Calculated properties

Formula  Case  Theory  Shortest bond length Si-N [Å]  Longest bond length Si-N [Å]
β-Si3N4(0001) with 6.0 F and 6.0 NH per nm²  surface Si atom (bonded to 4 N; 2.7 Å below the surface's top heavy atom; one of 9 alike)  r²SCAN+rVV10  1.71  1.74